MgZn3S4 [Pmn21], (100) surface, 7.7 Å film by GGA-PBEsol -> average distance from each atom to its closest neighbor 2.283 angstrom, extent of the slab's atomic coordinates along the surface normal 6.286 angstrom, shortest interatomic distance d_min 2.235 angstrom
ordered CdSe0.5Te0.5 (11-20) [R3m], 4.5 Å thick by GGA-PBEsol -> surface energy σ 0.24 J/m^2